DFT results

| formula | space group | system | method | result |
|---|---|---|---|---|
| Ga₂STe₂ | Imm2, No. 44 | - | DFT (r2SCAN) | electron effective mass 0.31 m₀ |
| SnPb₇S₆Se₂ | C2/m, No. 12 | - | GW (G₀W₀@r²SCAN) | calculated Eg 0.52 eV |
| Ni₃Ta | Pmmn, No. 59 | - | hybrid DFT (HSE06) | formation energy from the elements -0.29 eV per atom |
| Zn₂MgS₃ | I4̄m2, No. 119 | - | SevenNet-l3i5 (machine-learned potential) | formation energy from the elements -1.01 eV per atom |
| GaS | R3̄m, No. 166 | +1.2% uniaxial deformation along [112̄0] | PET-OMAD-S+D3(BJ) (machine-learned potential) | strain energy Es 0.921 meV per atom; stress along the uniaxial loading direction (positive for tension) 1.211 GPa |
| VInSrF₆ | P312, No. 149 | - | hybrid DFT (HSE06) | magnetic moment 0.22 μB/atom |
| NiPt₂Ru₃ | C2/m, No. 12 | - | DFT (r2SCAN) | Debye temperature ΘD from the average sound velocity 441.2 K |
| SnAu₆Sr₂ | C2/m, No. 12 | - | PET-OMat-S (machine-learned potential) | K0 64 GPa |